First-principles data

Crystal, System, Functional, Remark, "Initial-state ΔBE(In 1s), avg. of the 17 atoms bonded to 5 O vs. avg. of all In [eV]", "Initial-state ΔBE(In 1s), avg. of the 6 atoms bonded to 6 O vs. avg. of all In [eV]"
amorphous In-Ga-Zn oxide (In:Ga:Zn = 2:3:1), "24 In atoms, defect-free, quenched sample 4", r²SCAN, not checked against measurements; a learned potential made the glass, 0.02, -0.06